DFT (r2SCAN) gives Al on GaP(110) an interfacial energy of 0.482 J m⁻².
DFT (r2SCAN) gives a film of Be on BAs(001) an interfacial energy of 1.72 J m⁻².
DFT (r2SCAN) gives a film of CoGa on In2AsP(110) an interfacial energy of 0.901 J m⁻².
DFT (r2SCAN) gives a film of Au on ZnS(110) an interfacial energy of 1.05 J m⁻².
DFT (r2SCAN) gives a film of Pt2Ge on ZnS(001) an interfacial energy of 1.11 J m⁻².
DFT (r2SCAN) gives a film of Ca5Ge3 on Si(110) an interfacial energy of 0.523 J m⁻².
DFT (r2SCAN) predicts that a film of Pd on Ga2AsSb(001) has an interfacial energy of -2.20 J m⁻².
DFT (r2SCAN) predicts that a film of Mo on GaAs(001) has an interfacial energy of 1.47 J m⁻².
DFT (r2SCAN) gives a film of Re on BeTe(001) an interfacial energy of 1.97 J m⁻².
DFT (r2SCAN) predicts that a film of TiC on InP(001) has an interfacial energy of 0.715 J m⁻².
DFT (r2SCAN) gives a film of Na on SiGe(001) an interfacial energy of -0.0790 J m⁻².
DFT (r2SCAN) predicts that a film of LaSi2 on SiGe(001) has an interfacial energy of 0.755 J m⁻².
DFT (r2SCAN) gives a film of Al on InP(110) an interfacial energy of 0.412 J m⁻².
DFT (r2SCAN) predicts that a film of CaSi on Si(111) has an interfacial energy of 0.702 J m⁻².
DFT (r2SCAN) gives a film of Ru2Si on GaAs(110) an interfacial energy of 0.524 J m⁻².
DFT (r2SCAN) gives a film of NiGe on InGaAs2(001) an interfacial energy of 1.14 J m⁻².
DFT (r2SCAN) predicts that a film of Mo on BeTe(001) has an interfacial energy of 1.80 J m⁻².
DFT (r2SCAN) gives a film of Ti5Si3 on Si(110) an interfacial energy of 0.701 J m⁻².
DFT (r2SCAN) predicts that a film of Cu on CdSe(10-10) has an interfacial energy of 0.999 J m⁻².
DFT (r2SCAN) gives a film of Sc on ZnS(110) an interfacial energy of -2.88 J m⁻².
DFT (r2SCAN) gives NiGa on CdSe(0001) an interfacial energy of 0.945 J m⁻².
DFT (r2SCAN) gives Ni2Ge on InGaAs2(110) an interfacial energy of 0.997 J m⁻².
DFT (r2SCAN) predicts that a film of Y3Si5 on CdSe(10-10) has an interfacial energy of -0.720 J m⁻².
DFT (r2SCAN) predicts that a film of Sc on BP(110) has an interfacial energy of -2.26 J m⁻².